Computed values

compound  system  theory  Rh–O_OH distance [Å]  Rh–O distance to the aqua ligand [Å]
[Rh(OH)3(H2O)3] in water  S = 0 state in an octahedral environment  B3LYP-D4/C-PCM with no outer waters  1.982  2.151